First-principles data

Compound  Theory  Thermal trap depth of the first electron [eV]  Relaxation energy for the first trapped electron [eV]
Sc-adjacent fourfold vacancy in the HfO₂ lattice at a Δμ(O) of −1 eV  VASP (PBEsol, Makov-Payne)  1.47  1.07